Computed values

ωB97X-D3(BJ) predicts that the transition state for the gas-phase protolysis reaction WF6 + PH3 → W(PH2)F5 + HF (on the singlet surface) has a d(W–F) of the breaking bond of 2.17 Å, a Mayer bond order of the breaking W–F bond of 0.48, a d(H–P) of the breaking bond of 1.64 Å, a Mayer bond order of the breaking H–P bond of 0.56, a r_W–P (forming bond) of 2.55 Å and a Mayer bond order of the incipient W···P bond of 0.86.

ωB97X-V gives the exit-channel complex of the protolysis WH3F3(g) + H2(g) → WH4F2(g) + HF(g) (singlet state) a r(W–F) of the scissile bond of 2.45 Å, a Mayer bond index of the W-F bond that the reaction cleaves of 0.23, a length of the H-H bond cleaved in the reaction of 2.40 Å, a Mayer BO for the H-H bond that undergoes cleavage of 0.00, a distance between the W and H atoms that become bonded in the reaction of 1.67 Å and a Mayer bond order (MBO) of the W–H bond created during the reaction of 0.95.